DFT results

Sn₄S₅Se₃ (Cm, #8)
functional: PBE+D3(BJ)
remark: doubtful
reciprocal of the direction-averaged inverse hole effective mass: 0.688 m_0

ReMo₃S₈ (Pmm2, #25), under uniaxial strain of -1% in the [100] direction
functional: GFN1-xTB (tight binding)
electronic density of states near the Fermi level (within about 0.4 eV): 0.244 states/eV per atom

Cs₂GeBrI₅ (I4mm, #107)
functional: PET-OMAD-S (machine-learned potential)
arithmetic mean of the Voigt and Reuss shear moduli: 4.51 GPa
Young's modulus (Voigt–Reuss–Hill average): 11.89 GPa
elastic stiffness c11: 19.19 GPa
elastic stiffness c12: 6.65 GPa
elastic stiffness c13: 8.53 GPa
elastic stiffness c33: 13.43 GPa

Mo₂N (R3̄m, #166), +3.38% shear, axes [0001] and [11̄00]
functional: PET-OMAD-S (machine-learned potential)
elastic strain energy: 7.872 meV/atom
shear stress: 6.157 GPa

Nb2W3C2N3 (P-6m2)
functional: SCAN
calculated bandgap energy: 0.00 eV

KBe2BO3F2 (R32), started as R32
functional: GGA-PBEsol
theoretical density: 2.397 g/cm^3
mean NN distance: 1.598 angstrom
lattice parameter a: 4.432 angstrom
c-axis length: 18.80 angstrom
smallest separation between any beryllium atom and another atom: 1.532 angstrom
experiment: density = 2.41 g/cm³ (single crystal), a = 4.427, c = 18.744 Å

sinoite (Si₂N₂O)
functional: HSE06@PBE
calculated bandgap energy: 6.50 eV

zincblende CoN, -3.6% strain along [111], no Poisson relaxation
functional: DFT-LDA
electronic density of states near the Fermi level (within about 0.2 eV): 0.664 states/eV per atom
mean Fermi velocity ⟨v_F⟩: 5.201 10⁵ m/s
elastic strain energy: 16.19 meV/atom
σ (uniaxial, tension positive): -15.20 GPa